Computed values

Compound & Symmetry & Case & Theory & Theoretical energy band gap [eV] \\
\hline
In1 K1 S2 & Pna2₁, No. 33 & +2% biaxial strain in the (100) plane, other dimensions held & HSE06 & 3.00 \\
Br2 I2 Se1 W1 & P1, No. 1 & - & rev-vdW-DF2 & 0.66 \\
Ba1 Cr1 S2 & P4/nmm, No. 129 & +3% biaxial strain in the (001) plane, other dimensions held & r2SCAN & 0.00 \\
Cr1 Hf2 N5 Zr2 & Immm, No. 71 & no spin & HSE06 & 0.00 \\